{"compound": "YIn2Ga9N12 (yttrium indium gallium nitride)", "space_group": "No. 1", "method": "MACE-MPA-0 (machine-learned potential)", "cell volume per atom [Å3/atom]": 12.8}